According to GGA-PBEsol, the band of the antisymmetric C-H stretch of CH3 bonded to Si (2 modes per cell) at the reacting site after the step SiH3CH3(g) → SiH2CH3* + H* (at an adatom and the nearest rest atom (bare Si and bare Si)) on clean Si(111)-2×2 with adatoms (computational cell 1.5 nm² in area) (remark: the product may have lower forms) has a mean bond length ⟨r⟩ of the stretching bonds of 1.104 angstrom. At the r2SCAN+rVV10 level, the band of the C-N stretch of N bonded to C and Mo (mixed with the skeletal bend at C bonded to three C and N; Mo-N stretch of N bonded to C and Mo; one mode per cell) at the reacting site after the step O-H* + Mo(NtBu)2(NMe2)2 → O-Mo(NtBu)2(NMe2)* + HNMe2 on α-cristobalite SiO2(101) with 4.9 single silanols per nm² (1.6 nm² cell) (remark: the product may have lower forms) shows a mean bond length ⟨r⟩ of the stretching bonds of 1.444 angstrom, a Cartesian interatomic force constant along the bond of 15.0 eV/Å² and a band composition (share of the assigned motion) of 29 %.